First-principles data

| compound | symmetry | theory | V/N [A^3/atom] |
|---|---|---|---|
| GaAl4As5 | Imm2 | r²SCAN | 23 |
| triclinic RuP3 | No. 2 | HSE | 15 |
| monoclinic Fe5Al | No. 12 | r²SCAN | 12 |
| hexagonal SrZnOTe | No. 186 | r2SCAN+rVV10 | 23 |
| monoclinic Sc4Ni2Hg5 | No. 10 | r²SCAN | 20 |
| rhombohedral Sr2Rh3Sn | No. 166 | r²SCAN | 21 |
| orthorhombic MgPt2Ge | No. 63 | r²SCAN | 16 |
| monoclinic HfCo3Si2 | No. 12 | r²SCAN | 13 |
| rhombohedral Pd12Cu6Sn | No. 148 | r²SCAN | 14 |
| Pr2Zr2O7 | Fd-3m | r²SCAN | 14 |
| trigonal Sr2PdIn6 | No. 164 | r²SCAN | 26 |
| orthorhombic ScCuAl | No. 38 | r²SCAN | 16 |